Calculated properties

compound; symmetry; case; theory; remark; result
NiPRh (10-10) surface; P-62m; slab thickness = 15.3 Å; r²SCAN; -; DOS within ~0.2 eV of EF 0.511 states/eV per atom
CoCuRu (10-10) surface; P-3m1; slab thickness = 8.9 Å; r²SCAN; -; "DOS within ~0.2 eV of EF 0.793 states/eV per atom; degree of spin polarisation around EF -18.57 %; maximum atom-resolved spin moment 2.043 μB"
NbSi6Ti2 (001) surface; C222; slab thickness = 6.6 Å; r²SCAN; -; DOS within ~0.2 eV of EF 0.894 states/eV per atom
ytterbium nickel borocarbide (100) surface; I4/mmm; slab thickness = 3.5 Å; HSE; -; DOS within ~0.2 eV of EF 0.335 states/eV per atom
Nb2TiZn6 (10-10) surface; P6/mmm; slab thickness = 12.6 Å; r²SCAN; -; DOS within ~0.2 eV of EF 0.691 states/eV per atom
BiHfMg; -; (100) thin film, ~11 Å thick ({110} of the parent tetragonal lattice); optPBE-vdW; -; DOS within ~0.2 eV of EF 0.477 states/eV per atom
Hf2ZrTiN4; P3m1; (11-20) surface, 6.2 Å film; GGA-PBEsol; -; DOS within ~0.2 eV of EF 0.640 states/eV per atom
Mn2Si2Y (100) surface; I4/mmm; slab thickness = 7.7 Å; HSE12; -; "DOS within ~0.2 eV of EF 0.324 states/eV per atom; degree of spin polarisation around EF 19.70 %; maximum atom-resolved spin moment 3.891 μB"
Ag2Cr2TiSe6; P-31m; (10-10) surface, 16.3 Å film; GGA-PBEsol; -; "DOS within ~0.2 eV of EF 0.167 states/eV per atom; degree of spin polarisation around EF 59.03 %; maximum atom-resolved spin moment 2.869 μB"
NiAu2Zn2; C2/m; -; r²SCAN; -; DOS within ~0.2 eV of EF 0.410 states/eV per atom
GeIr (100) surface; Pnma; slab thickness = 11.1 Å; GGA-PBEsol; doubtful; DOS within ~0.2 eV of EF 0.568 states/eV per atom
Ni3Si4 (010) surface; C2/m; slab thickness = 7.2 Å; r²SCAN; -; DOS within ~0.2 eV of EF 0.493 states/eV per atom